DFT results

Cu2CdSiSe4 (space group I-4), Mn substituting for Cu (site 2 of 2), 25% Mn
functional: DFT-LDA
M_tot per cell: 4.094 μ_B
largest on-site spin moment: 3.831 μ_B

rhombohedral AlGaP2 (space group R3m), substitutional Hg impurity at the Al site (site 2 of 2), sublattice concentration 1/8
functional: DFT-LDA
remark: doubtful: the moment doesn't fit the electron count, so bands are partly filled on this k-mesh
M_tot per cell: 0.546 μ_B
largest on-site spin moment: 0.050 μ_B

monoclinic Al3Ga2Sb4As (space group Cm), neutral Sb-on-Al antisite defect (site 2 of 3), 30-atom host supercell
functional: DFT (PBE)
remark: doubtful
M_tot per cell: 0.221 μ_B
largest on-site spin moment: 0.023 μ_B

trigonal Zn2MgSe3 (space group P3m1), neutral Mg vacancy, 24-atom host supercell
functional: r2SCAN meta-GGA
remark: doubtful: the moment doesn't fit the electron count, so bands are partly filled on this k-mesh
M_tot per cell: 1.242 μ_B
largest on-site spin moment: 0.213 μ_B

bixbyite In2O3 (space group Ia-3), Cd substituting for In (site 2 of 2), 1 in 16
functional: DFT (PBE)
M_tot per cell: 0.998 μ_B
largest on-site spin moment: 0.091 μ_B

tetragonal Al2GaInP4 (space group P-42m), neutral In vacancy, 32-atom host supercell
functional: DFT (PBEsol)
remark: doubtful: the moment doesn't fit the electron count, so bands are partly filled on this k-mesh
M_tot per cell: 1.889 μ_B
largest on-site spin moment: 0.142 μ_B

Zn2MnMgCl8, substitutional Cu impurity at the Zn site in a sheet, sublattice concentration 1/6
functional: r2SCAN+rVV10
remark: doubtful: the moment doesn't fit the electron count, so bands are partly filled on this k-mesh
M_tot per cell: 15.88 μ_B
largest on-site spin moment: 4.416 μ_B

SnSi5C6 (space group P3m1), neutral C interstitial, 36-atom cell
functional: DFT (PBE)
M_tot per cell: 2 μ_B
largest on-site spin moment: 0.232 μ_B

tetragonal PbLi4Se2I2 (space group P4/mmm), neutral Pb vacancy, 36-atom host supercell
functional: DFT (PBEsol)
remark: doubtful: the moment doesn't fit the electron count, so bands are partly filled on this k-mesh
M_tot per cell: 0.920 μ_B
largest on-site spin moment: 0.142 μ_B

trigonal AlGa2P2As (space group P3m1), substitutional Pb impurity at the Ga site (next to 1 As and 3 P), sublattice concentration 1/8
functional: DFT-LDA
remark: doubtful: the moment doesn't fit the electron count, so bands are partly filled on this k-mesh
M_tot per cell: 0.583 μ_B
largest on-site spin moment: 0.069 μ_B

rhombohedral Al2InScO6 (space group R3), neutral Sc vacancy, 40-atom host supercell
functional: DFT-LDA
M_tot per cell: 3 μ_B
largest on-site spin moment: 0.477 μ_B

cubic zinc oxide (space group F-43m), neutral Zn vacancy, 32-atom host supercell
functional: PBEsol+U
M_tot per cell: 2 μ_B
largest on-site spin moment: 0.281 μ_B

CuPt-ordered Ga2PAs, substitutional Pb impurity at the Ga site (next to 3 As and 1 P), sublattice concentration 1/14
functional: vdW-DF2
remark: doubtful
M_tot per cell: 0.000 μ_B
largest on-site spin moment: 0.000 μ_B

beta-silicon nitride (space group P63/m), substitutional C impurity at the N site (site 2 of 2), 6.25% C doping
functional: DFT-LDA
M_tot per cell: 1 μ_B
largest on-site spin moment: 0.704 μ_B

rhombohedral In7P2As5 (space group R3m), substitutional Ge impurity at the As site (site 2 of 5), 20% Ge doping
functional: r2SCAN meta-GGA
remark: doubtful
M_tot per cell: 0.157 μ_B
largest on-site spin moment: 0.048 μ_B

beta-silicon carbide, substitutional N impurity at the C site, 3.7% N doping
functional: DFT (PBEsol)
remark: doubtful
M_tot per cell: 0.184 μ_B
largest on-site spin moment: 0.002 μ_B

trigonal Ca2BaS3 (space group P-3m1), substitutional As impurity at the S site (next to 6 Ca), sublattice concentration 1/12
functional: DFT (PBEsol)
M_tot per cell: 1 μ_B
largest on-site spin moment: 0.305 μ_B

YLuTa2O8 (space group C2), neutral Ta interstitial, 24-atom cell
functional: DFT (PBEsol)
M_tot per cell: 1 μ_B
largest on-site spin moment: 0.315 μ_B

rhombohedral Pb2STe (space group R-3m), substitutional As impurity at the Te site, 14.3% As doping
functional: revPBE
remark: doubtful
M_tot per cell: 0.000 μ_B
largest on-site spin moment: 0.000 μ_B

orthorhombic Ti2PbSrO6 (space group Pmm2), neutral Ti vacancy, 30-atom host supercell
functional: DFT (PBE)
remark: doubtful: the moment doesn't fit the electron count, so bands are partly filled on this k-mesh
M_tot per cell: 1.334 μ_B
largest on-site spin moment: 0.453 μ_B

trigonal Sc2Ge2Te5 (space group P-3m1), substitutional Al impurity at the Ge site, sublattice concentration 1/8
functional: DFT-LDA
remark: doubtful
M_tot per cell: 0.000 μ_B
largest on-site spin moment: 0.000 μ_B

LuScSi2O7 (space group C2), neutral Si vacancy, 33-atom cell
functional: AM05
M_tot per cell: 4 μ_B
largest on-site spin moment: 0.822 μ_B

β-cristobalite silica (space group I-42d), neutral Si vacancy, biaxial ε_∥ = +1% on (001), 24 atoms/cell
functional: DFT (PBE)
M_tot per cell: 4 μ_B

CaS (space group R-3m), neutral Ca vacancy, under +1.2% of biaxial strain in the (111) plane, 32-atom cell
functional: DFT (PBEsol)
remark: doubtful: the moment doesn't fit the electron count, so bands are partly filled on this k-mesh
M_tot per cell: 1.339 μ_B
largest on-site spin moment: 0.165 μ_B

hexagonal Ta2Ba4O9 (space group P63/m), neutral Ba vacancy (site 3 of 3), 30-atom host supercell
functional: SCAN
M_tot per cell: 2 μ_B
largest on-site spin moment: 0.162 μ_B

MgZnO2 (space group Pmc21), neutral Mg vacancy, 32-atom cell
functional: PBE+D3
M_tot per cell: 2 μ_B
largest on-site spin moment: 0.352 μ_B

orthorhombic LiC (space group Immm), substitutional Al impurity at the C site, sublattice concentration 1/16
functional: DFT (PBE)
M_tot per cell: 0.999 μ_B
largest on-site spin moment: 0.052 μ_B

monoclinic Sn2MgO3 (space group P21/m), substitutional Ga impurity at the Mg site, sublattice concentration 1/4
functional: DFT (PBE)
M_tot per cell: 1 μ_B
largest on-site spin moment: 0.277 μ_B

pyrochlore La2Ti2O7 (space group Fd-3m), Nb substituting for Ti, 1 in 8
functional: DFT (PBEsol)
remark: doubtful: the moment doesn't fit the electron count, so bands are partly filled on this k-mesh
M_tot per cell: 0.778 μ_B
largest on-site spin moment: 0.147 μ_B

trigonal ZnMg2S3 (space group P-3m1), substitutional Au impurity at the Zn site, sublattice concentration 1/4
functional: DFT (PBEsol)
remark: doubtful
M_tot per cell: 0.323 μ_B
largest on-site spin moment: 0.091 μ_B

tetragonal Ti3HfO8 (space group P-4m2), neutral Hf vacancy, 48-atom host supercell
functional: DFT (PBEsol)
M_tot per cell: 3.927 μ_B
largest on-site spin moment: 0.626 μ_B

rock-salt SrO (space group Fm-3m), Cl substituting for O, 1 in 16
functional: mBJ
remark: doubtful: the moment doesn't fit the electron count, so bands are partly filled on this k-mesh
M_tot per cell: 0.778 μ_B
largest on-site spin moment: 0.030 μ_B